We ran r2SCAN + defect scattering theory on the rearranged defect that replaces one Si with C in PdSi (Pnma, no. 62) (remark: not checked against measurements; less reliable, as a host atom has left its site) and found that its Tr(Δρ0)/(3c) (c → 0) is 45.5 μΩ cm per at.%, its Δρ0,a/c in the dilute limit is 30.8 μΩ cm per at.%, its residual resistivity increase per at.% of defects along [010], dilute limit is 49.5 μΩ cm per at.% and its specific residual resistivity along the c axis (dilute limit) is 56.1 μΩ cm per at.%.
When the complex formed by the carbon interstitial and a zirconium vacancy in ZrAl3 (I4/mmm, no. 139) (D0_23 structure) is calculated with RPBE + defect scattering theory (remark: not checked against measurements; another form has nearly the same energy), the Tr(Δρ0)/(3c) (c → 0) is 38.7 μΩ cm per at.%.
We ran LAK + defect scattering theory on one extra Cl atom in HfAl3 (I4/mmm, no. 139) (on the Al sublattice, displacing the host Al, D0_22 type) (remark: not checked against measurements; less reliable, as a host atom has left its site) and found that its Tr(Δρ0)/(3c) (c → 0) is 29.9 μΩ cm per at.%.
We ran r2SCAN + defect scattering theory on O at a vacancy of Si near Si on Ti's site in Ti5Si3 (P63/mcm) (replacing one 4d Ti atom) (remark: not checked against measurements; only the initial slope, as a whole at.% may add far less; probably only metastable against splitting into two defects) and found that its Tr(Δρ0)/(3c) (c → 0) is 121 μΩ cm per at.%, its Δρ0,a/c in the dilute limit is 143 μΩ cm per at.% and its specific residual resistivity along the c axis (dilute limit) is 78.0 μΩ cm per at.%.
When Al on Si's site near Si on Ni's site in NiSi2 (Fm-3m, no. 225) is calculated with r2SCAN + defect scattering theory (remark: not checked against measurements; the real crystal may never be dilute in its defects), the residual resistivity per atomic percent in the dilute limit is 17.4 μΩ cm per at.%.
We ran PBEsol + defect scattering theory on the complex formed by the oxygen interstitial and an aluminum vacancy in Al3Zr4 (P6/mmm, no. 191) (remark: not checked against measurements) and found that its Tr(Δρ0)/(3c) (c → 0) is 32.3 μΩ cm per at.%.
When interstitial F in Ni2Al3 (P-3m1) (having pushed one Ni off its site) is calculated with RPBE + defect scattering theory (remark: not checked against measurements; less reliable, as a host atom has left its site), the Tr(Δρ0)/(3c) (c → 0) is 28.3 μΩ cm per at.%.
We ran RPBE + defect scattering theory on the complex formed by the carbon interstitial and a lithium vacancy in AlLi (Fd-3m, no. 227) (remark: not checked against measurements; only metastable, as the same atoms are lower as a pair; another form has nearly the same energy) and found that its residual resistivity per atomic percent in the dilute limit is 118 μΩ cm per at.%.